formula & symmetry & case & theory & remark & Fermi-surface average of vF [10⁵ m/s] \\
\hline
ordered RuGe₀.₅Si₀.₅ & P4/mmm & biaxially strained by -1% in the (110) plane & GGA-PBE & doubtful & 7.808 \\
ZrAl₂Sn & Pmm2 & under uniaxial strain of +2% in the [100] direction, other dimensions fixed & GGA-PBE & doubtful & 4.693 \\
Zr₂PtCu & P4/mmm & - & DFT-LDA & doubtful & 3.095 \\
La₂CdSi & Amm2 & - & r²SCAN & - & 2.071 \\